First-principles data

1. splitting of a free MnO₃ molecule into neutral MnO₂ and O fragments: r2SCAN-D4//ωB97X-D3(BJ) (remark: not checked against measurements; the double hybrid and the other functionals disagree) bond dissociation energy at 0 K 4.48 eV
2. bare Mo(110) surface, Si atom (in SiH; bonded to H, and to 4 Mo of the surface) of the adsorbed product of the step SiH2* → SiH* + H* (earlier: SiH4 dissociates at its bond to H, then the fragment gives H to the face), coverage 0.89 × 10¹⁴ cm⁻²: PBEsol ΔSCF on r2SCAN+rVV10 geometries (remark: its lab check passed, but had no case like this; the product may have lower forms) core-level Si 2p3/2 binding energy (from the Fermi level, calibrated to one measured line) 98.79 eV
3. gas-phase dissociative ionization e⁻ + Ge(CH2SiMe3)Cl3 → Ge(CH2SiMe3)Cl2 + Cl⁺ + 2 e⁻: r2SCAN-D4//ωB97X-D3(BJ) (remark: not checked against measurements) thermochemical threshold energy at 0 K 16.93 eV
4. θ-CuAl2 (I4/mcm), Si on Al's site: DFT (PBEsol) (remark: not checked against measurements) lowest principal value of the elastic dipole (positive if it expands the crystal) -2.7 eV, middle principal value of the elastic dipole (positive if it expands the crystal) -1.9 eV, highest principal value of the elastic dipole (positive if it expands the crystal) 0.2 eV
5. Br⁻ + GeI₂ dissociation channel of isolated GeBrI₂⁻: ωB97M-V//ωB97X-D3(BJ) (remark: not checked against measurements) dissociation energy at 0 K 2.17 eV
6. one Mn atom on an ideal, vacancy-free GaSe ML membrane (freestanding): HSE06+rVV10 on r2SCAN+rVV10 geometries (remark: not checked against measurements) barrier to pass through the sheet from its deepest site 1.06 eV
7. the reaction SiFCH3* → SiCH3* + F* on Si-terminated CoSi2(111): rev-vdW-DF2 (remark: this method missed its lab check) activation barrier from the adsorbed reactant 0.80 eV
8. reaction of the silicon oxynitride model cluster Si(NH₂)(OH)₂-OSiH₃ with aqueous OH⁻ to break the Si–O bond, explicit solvation by 3 further H2O, 1 mol dm⁻³ etchant, by an associative mechanism: r2SCAN-D4/SMD//B3LYP-D4 (remark: this method missed its lab check) Gibbs energy of the reactant complex relative to the separated reactants (25 °C) -12.9 kJ/mol, Gibbs energy of the first transition state relative to the separated reactants (Si-O forms and H transfer, 25 °C) 34.6 kJ/mol, Gibbs energy of the intermediate relative to the separated reactants (adduct, 25 °C) 7.2 kJ/mol, Gibbs energy of the second transition state relative to the separated reactants (Si-O breaks, 25 °C) 21.8 kJ/mol, Gibbs energy of the product complex relative to the separated reactants (25 °C) -23.1 kJ/mol
9. MoS₂ (monolayer), one impact of a neutral 35 eV Ar atom, incident along the normal, aimed at a point 0.1 Å from the middle of the widest gap between the top atoms, on a line that passes 1.73 Å from S at the top and 1.87 Å from S at the top, slab at 0 K, at the moment of the greatest force on the projectile: r2SCAN meta-GGA (remark: not checked against measurements; one trajectory, not a mean) potential energy (relative to the slab at rest and the projectile far away) 11.91 eV
10. 6-layer stack of H-MoTe2 in AbA BcB AbA BcB AbA BcB stacking, stacking sequence read from the bottom up, capital letters denote anions: HSE06 on r2SCAN+rVV10 geometries (remark: not checked against measurements) valence band maximum relative to the vacuum above (at Γ) -5.155 eV, share of the valence band maximum on layer 1 from the bottom 3 %, share of the valence band maximum on layer 2 from the bottom 18 %, share of the valence band maximum on layer 3 from the bottom 29 %, share of the valence band maximum on layer 4 from the bottom 32 %, share of the valence band maximum on layer 5 from the bottom 15 %
11. reaction Ir(C2H4)2(acac)(g) + 0.05072 (CH3)3CNH2(g) → Ir(s) + 19/23 Hacac(g) + 0.2246 CH3CCH(g) + 2 C2H4(g) + 0.05072 HCN(g) + 8/23 CO(g), Hacac: acetylacetone (enol), acac: acetylacetonate: rev-vdW-DF2 (remark: this method missed its lab check, putting depositions too far uphill) electronic reaction energy 0.64 eV, reaction free energy with each gas at 1 bar (200 °C) -1.42 eV, reaction free energy with each gas at 1 bar (300 °C) -1.81 eV, reaction free energy with each gas at 1 bar (400 °C) -2.19 eV
12. cleavage of free HCNH⁺ into HNC and H with the charge retained on the H fragment, parent molecule: iminomethyl radical: ωB97M-V//ωB97X-D3(BJ) (remark: not checked against measurements) dissociation energy at 0 K 7.73 eV